DFT results

Compound, Method, Ideal work of separation (unrelaxed) [J/m^2], Sheet-to-surface distance [Å], WF of the contact [eV], Vacuum level shift on adding the 2D layer [eV]
Ta2Se–1L ZrSe2 interface, r²SCAN+rVV10, 0.417, 3.082, 3.786, 1.333
Au(110)–1L SnS interface, r²SCAN+rVV10, 1.090, 2.453, 5.036, -0.929
RuO2(110)–1L GaTe interface, r²SCAN+rVV10, 0.422, 2.358, 5.472, -0.573
Cu(111)–1L MoSe2 interface, r²SCAN+rVV10, 0.913, 2.485, 4.958, -0.573